Calculated properties

At the optB88-vdW on rev-vdW-DF2 geometries level, an ordered monolayer of the silanetriol C8H20O3Si (O-H* + R-Si(OH)3 → O-Si(OH)2R* + H2O, R = octyl) on hydroxylated monoclinic HfO2(-111) with terminal and bridging OH densities of 2.3 and 2.3 nm⁻² respectively (1-molecule cell, 2.29 molecules/nm²) (remark: not checked against measurements; the silanes aren't cross-linked; protons moved, so the layer isn't quite the equation's product; includes a rearrangement of the surface) shows a reaction energy per molecule (from the uncoated surface and the gas, negative if favourable) of -2.46 eV.
According to rev-vdW-DF2, the reaction cyclo[C(CH3)N(CH3)SiN(CH3)]* → SiN(C(CH3)(NCH3))(CH3)* on Ni/Si-terminated NiSi(010) (axes b < a < c) has a Si-N distance in the transition state (breaking bond) of 2.65 Å, a magnitude of the transition state's imaginary frequency (rigid slab) of 102 cm-1, a net Bader charge on the adsorbate in the transition state of -1.04 e and a zero-point correction to the forward barrier of -0.02 eV.
According to optB86b-vdW on r²SCAN geometries, Pd interstitial migration in TaB2 (space group P6/mmm, hexagonal) (remark: not checked against measurements) has a migration barrier (within the (001) plane) of 4.13 eV, a upper bound on the migration barrier (in all three dimensions) of 4.17 eV, a solution energy at the highest saddle (against bulk Pd) of 10.62 eV, an energy of the true interstitial above the lowest form, where it takes a host atom's site of 3.98 eV and a migration barrier as a true interstitial, never resting on a host atom's site of 0.15 eV.
According to LDA on r²SCAN+rVV10 geometries, a wurtzite-phase Al0.67Sc0.33N (0001) layer between two grounded Ti-terminated TiN (111) contacts (8 cation planes thick, ordered alloy with zigzag chains of the rarer cation, rock-salt TiN strained to fit the film, single domain, with 1/3 F added for each outermost cation at its top interface, polarized toward the top interface) (remark: the same calculation in HSE06 missed its lab check; the electrode is strained by up to 5.6%) has an electron barrier (interface that the polarization points away from) of 0.39 eV, an electron barrier (interface that the polarization points toward) of 0.96 eV, a hole barrier (interface that the polarization points away from) of 2.38 eV and a hole barrier (interface that the polarization points toward) of 1.82 eV.
According to r²SCAN with semicore states, an In atom (bonded to 6 O at 2.14 to 2.29 Å) in non-crystalline In2O3 (quenched sample no. 7, free of defects) (remark: such values missed their lab check, which had only other elements; a learned potential made the glass) has a quadrupole coupling C_Q of ¹¹⁵In of 206 MHz.
According to DFT-r2SCAN, ZnInGaO4 (space group R3m, rhombohedral) (assuming an ordered atomic arrangement) has an on-site force constant of In (softest direction) of 10.3 eV/Å².
At the HSE06+D3(BJ) level, an O(Hf)3 dangling-bond defect near the a-HfO2/ML-WS2 interface (distance from interface 1 into the amorphous HfO2: 1.9 Å) (remark: one site in one model; one charge is only metastable; the glass itself may hold the carrier; this method missed its lab check) shows a mass-weighted displacement ΔQ between the charge states (0/-1) of 7.3 amu^½ Å.
At the r²SCAN on HSE06 geometries level, C on O's site next to Zr on Si's site in alpha-quartz SiO2 (space group P3221) (charge +1, spin 1/2, about C1 symmetry, nucleus: O with 2 Si at 1.60 to 1.62 Å, 2.88 Å from the atom with the most spin) (remark: a lower, rearranged state exists) shows a quadrupole coupling eQVzz/h of ¹⁷O of -4.87 MHz and a net spin on the atom (in its Voronoi cell) of 0.022 electrons.
At the harmonic transition-state theory on RPBE//rev-vdW-DF2 level, Si3H8* splitting into SiH3SiH2* and SiH3* on the (112) facet of tetragonal MoSi2, Si-terminated, with 5.6 I per nm² preadsorbed (A = 1.24 nm²) (remark: the surface itself rearranges; the layer rearranges into a higher form than its reference, and a lower one may exist; the barrier may be far too high, as the path may not begin at the reactant's lowest pose; the search may have missed a lower arrangement of the layer; only an estimate, as no saddle converged) shows a log10 of the backward rate constant in s⁻¹ (300 °C, per site at unit coverages) of -9.3.
At the transition-state theory with Eckart tunneling on ωB97M-V//ωB97X-D3(BJ) level, the gas-phase protolysis MoO2Br2 + CH3CH2OH → MoO2(CH3CH2O)Br + HBr (remark: this method missed its lab check on rates) shows a log10 of the rate constant in cm³ molecule⁻¹ s⁻¹ (100 °C, high-pressure limit) of -19.0, a log10 of the rate constant in cm³ molecule⁻¹ s⁻¹ (200 °C, high-pressure limit) of -18.2, a log10 of the rate constant in cm³ molecule⁻¹ s⁻¹ (300 °C, high-pressure limit) of -17.6 and a log10 of the rate constant in cm³ molecule⁻¹ s⁻¹ (400 °C, high-pressure limit) of -17.2.
According to ωB97M-V/C-PCM//B3LYP-D4, H3PO4-promoted aqueous hydrolysis of the Si-H bond of the native-oxide-on-silicon model cluster Si(OSiH3)2(SiH3)-H (3 additional explicit water molecules, 1 M etchant, associative mechanism) (remark: this method missed its lab check; the change with temperature is unreliable) has a log10 of the Eyring rate per bond in s⁻¹ (80 °C, 1 mol/L of etchant) of -4.8 and a log10 of the Eyring rate per bond in s⁻¹ (160 °C, 1 mol/L of etchant) of -3.7.
At the DFT-HSE06 level, In-on-P substitution close to the interface of a pseudomorphic In0.5Ga0.5As layer on InP(001) (8.1-Å depth into InP relative to interface 1, bonded to 4 In atoms) (remark: one site in one model) shows a net spin moment (charge state +1) of 3 μB, a length of the In atom's shortest bond, to In (charge state +1) of 2.846 Å, an intrinsic atomic orbital (IAO) charge of the In atom (charge state +1) of -0.04 e and a largest Hirshfeld spin of one atom, on In (charge state +1) of 0.85 μB.
According to collision theory for hard spheres 5 Å across, the gas-phase reaction between NiCl2 and SiCl2 yielding the insertion product Ni(SiCl3)Cl (remark: not checked against measurements; no saddle was found, and the real rate may be far lower; needs a change of spin, so may be far slower; may be far slower at low pressure) has a log10 of an upper bound on the rate constant in cm³ molecule⁻¹ s⁻¹ (100 °C, triplet path, high-pressure limit) of -9.5, a log10 of an upper bound on the rate constant in cm³ molecule⁻¹ s⁻¹ (200 °C, triplet path, high-pressure limit) of -9.5, a log10 of an upper bound on the rate constant in cm³ molecule⁻¹ s⁻¹ (300 °C, triplet path, high-pressure limit) of -9.4 and a log10 of an upper bound on the rate constant in cm³ molecule⁻¹ s⁻¹ (400 °C, triplet path, high-pressure limit) of -9.4.
At the DFT-HSE06 level, O interstitial near the SiO2–Si(001) interface (0.4 Å into Si from interface 1, q=+2 bonding 2 Si, q=-2 bonding 2 Si, EF at VBM(Si), O2 molecule reservoir) (remark: one site in one model; the defect moves or rebonds away from this site; not checked against measurements) shows a formation energy (charge 0) of -3.71 eV.
According to rev-vdW-DF2, the reaction Ru(MeCp)2* + O* → Ru(cyclo[C(CH2)CHCHCHCH])(MeCp)* + OH* on Ru(0001) precovered with 7.5 O per nm² (1.59 nm² cell) (remark: this method missed its lab check on clean surfaces' barriers) has an activation barrier from the separately adsorbed reactants of 1.62 eV.
According to rev-vdW-DF2, the fragmentation of surface-bound Mo(HI)(NH)I into surface-bound Mo(NH)I and HI on the (001) face of beta-Mo2N terminated by molybdenum and nitrogen (remark: this method puts whole depositions too far uphill; the program warned about an electronic state) has a reaction energy (each species adsorbed separately) of -0.35 eV.
According to HSE06-D3(BJ) on r²SCAN+rVV10 geometries, a parallel bilayer of H-WTe2 on SnS2 midway between AbC AbA and AbC BcB stacking (site order bottom to top, uppercase = anion, coherently strained layers) (remark: not checked against measurements; sensitive to the layer spacing, which this method didn't relax) has an energy relative to AbC AbA stacking of 23.32 meV per unit cell.
At the RPBE ΔSCF on r²SCAN+rVV10 geometries level, a Cl atom (bonded to W, and to Co and Si of the surface) of intact adsorbed WOCl4 on bare CoSi2(111), ending in a Si-Co-Si trilayer (coverage 0.91 per nm²) (remark: its lab check passed, but had no case like this; partly dissociated, with a bond stretched by over 18%; at best metastable, as a reacted form is lower) shows a core-level Cl 2p3/2 binding energy (from the Fermi level, calibrated to one measured line) of 198.53 eV.
According to TASK, an interstitial C atom close to the interface between Al2O3 and 4H-SiC(0001) (interface 1 between 4H-SiC (Si face, (0001)) and amorphous Al2O3, 1.1 Å into the Al2O3, bonded to 1 Al + 2 O at charge +2, to 3 Al + 1 O at charge -2) (remark: one site in one model; includes a wider rearrangement of the stack; the same calculation in HSE06 missed its lab check) has an effective correlation energy U (charge +1) of 1.44 eV.
At the RPBE on r²SCAN geometries level, Li migration by the vacancy mechanism in ZrB2 (space group P6/mmm) (on Zr's site, paired with a vacancy of Zr) (remark: not checked against measurements; a lower, disordered structure isn't counted; activation energies built on it missed their lab check) shows a migration barrier (within the (001) plane) of 4.32 eV, a upper bound on the migration barrier (in all three dimensions) of 7.72 eV and a top of the highest hop in which the guest moves (above the lowest guest-vacancy pair) of 1.24 eV.
At the r²SCAN+rVV10 level, perovskite SrZrO3 with 2 K for Sr and 1 O vacancy in 8 formula units (lowest arrangement found, stress-free, space group Pm, pseudocubic axes a ≤ b ≤ c) (remark: not checked against measurements) shows a lattice constant a of 4.109 Å, a lattice constant b of 4.113 Å, a lattice constant c of 4.114 Å, a volume per formula unit of 69.55 Å³, a mean bond angle at the anions that join octahedra of 160.5 degrees and a largest deviation of a cell angle from 90° of 0.1 degrees.
At the rev-vdW-DF2 level, an ordered monolayer of the alcohol C4H10O (R-OH → RO* + ½ H2, R = butyl) on clean Mo(110) single-crystal surface (2-molecule cell, 4.09 molecules/nm²) (remark: this kind of calculation missed its lab check; such changes were mostly too negative) shows a change in work function on coating of -1.97 eV.
According to RPBE, N at a vacancy of Cu near Cu on Al's site in Cu2Al3 (space group P-3m1, trigonal) (single substitution at one Al site, Wyckoff 2d) (remark: not checked against measurements) has a formation energy relative to that of interstitial N next to a vacancy of Al, vacancy on the 2d Al site, in a hole beside the vacant site of -1.21 eV.
According to DD-r²SCAN, a Fe_Al center in AlN (μ_tot(q = +1) = 4 μB, μ_tot(q = 0) = 5 μB) has a transition level above valence band (+1/0) of 0.70 eV and a transition level below conduction band (+1/0) of 5.95 eV.